When the Rh_Hf defect in monoclinic HfO₂ (P2₁/c) (charge +2, spin 3/2, about C1 symmetry, nucleus: O with 1 Rh at 1.90 Å and 2 Hf at 2.13 Å, 1.9 Å from the atom with the most spin) is calculated with PBEsol on HSE06 geometries (remark: a lower, rearranged state exists), the a_iso(¹⁷O) is -2.92 MHz, the A_dip(¹⁷O) (A∥ = A_iso + 2A_dip) is -6.77 MHz, the ¹⁷O C_Q is -5.59 MHz and the spin-up minus spin-down electron count in the atom's Voronoi cell is 0.141 electrons.
When the reaction O-SiH3* + iPrOH → O-SiH2(OiPr)* + H2 (co-reactant's ligand exchange; following O-H* + SiH3(NiPr2) → O-SiH3* + HNiPr2; the grafted Si is bonded to one O of the surface) on SiO₂(101) (α-cristobalite, 4.9 single silanols/nm²) (cell area 1.63 nm²) is calculated with transition-state theory on RPBE//r2SCAN+rVV10 (remark: r2SCAN+rVV10 missed its lab check on barriers; a higher saddle may lie on the way), the log_10 r for barrier crossing from the gas phase (r in s⁻¹ per unoccupied site, p = 1 Torr, T = 100 °C) is -17.6, the log_10 r for barrier crossing from the gas phase (r in s⁻¹ per unoccupied site, p = 1 Torr, T = 200 °C) is -14.1, the log_10 r for barrier crossing from the gas phase (r in s⁻¹ per unoccupied site, p = 1 Torr, T = 300 °C) is -11.7, the log_10 r for barrier crossing from the gas phase (r in s⁻¹ per unoccupied site, p = 1 Torr, T = 400 °C) is -10.1, the log10(k/s⁻¹) from the adsorbed state at 100 °C is -9.3 and the log10(k/s⁻¹) from the adsorbed state at 200 °C is -5.0.